Simulation summary

## amorphous In-Ga-Zn-O (In:Ga:Zn = 3:1:1)
HSE06 results
remark: a learned potential made the glass
share of the highest filled state on In: 3 %
share of the highest filled state on Ga: 1 %
share of the highest filled state on Zn: 10 %
share of the highest filled state on O: 87 %

## amorphous In-Ga-Zn-O (In:Ga:Zn = 1:1:2)
HSE06 results
remark: a learned potential made the glass
share of the highest filled state on In: 1 %
share of the highest filled state on Ga: 1 %
share of the highest filled state on Zn: 14 %
share of the highest filled state on O: 84 %